Simulation summary

Co7Al2 in P-3m1, spins ferromagnetic
functional: vdW-DF-C09
density of states N(E) averaged over approximately EF ± 0.4 eV: 1.295 states/eV per atom
spin polarization P close to the Fermi level: -68.82 %
maximum local spin moment: 1.565 μB

Mo2IrNiSi2 in F-43m, at 2 GPa
functional: PBEsol
density of states N(E) averaged over approximately EF ± 0.4 eV: 0.940 states/eV per atom

TaCo in Pmma
functional: PBEsol
density of states N(E) averaged over approximately EF ± 0.4 eV: 1.044 states/eV per atom

InGa6N4Sb3 in Cm
functional: r2SCAN
density of states N(E) averaged over approximately EF ± 0.4 eV: 0.220 states/eV per atom